First-principles data

We ran rev-vdW-DF2 on single K atom on free-standing monolayer 1H-TaS₂ with one S of the top layer substituted by O (at the top of the penetration barrier) and found that its shortest K-S distance is 2.72 Å and its energy cost of deforming the sheet is 4.94 eV.